| compound | functional | remark | result |
|---|---|---|---|
| amorphous quaternary In-Ga-Zn-O oxide, In:Ga:Zn = 3:1:2 by atom count | HSE06 | a learned potential made the glass | conduction band minimum (CBM) composition, In part 31 %; conduction band minimum (CBM) composition, Ga part 6 %; conduction band minimum (CBM) composition, Zn part 13 %; conduction band minimum (CBM) composition, O part 51 % |
| amorphous In-Si-O (In:Si = 5:1) | HSE06 | a learned potential made the glass; not checked against measurements | conduction band minimum (CBM) composition, In part 45 %; conduction band minimum (CBM) composition, Si part 2 %; conduction band minimum (CBM) composition, O part 53 % |
| amorphous quaternary In-Hf-Zn-O oxide, In:Hf:Zn = 3:1:2 by atom count | HSE06 | a learned potential made the glass; not checked against measurements | conduction band minimum (CBM) composition, In part 31 %; conduction band minimum (CBM) composition, Hf part 2 %; conduction band minimum (CBM) composition, Zn part 13 %; conduction band minimum (CBM) composition, O part 53 % |
| amorphous In-Ti-O (In:Ti = 5:1) | HSE06 | a learned potential made the glass; not checked against measurements | conduction band minimum (CBM) composition, In part 43 %; conduction band minimum (CBM) composition, Ti part 2 %; conduction band minimum (CBM) composition, O part 55 % |